PBEsol predicts that cubic InCoSb in F-43m has a K0 of 106 GPa.

HSE06 gives orthorhombic TiHf3C4 in Cmmm a K0 of 250 GPa.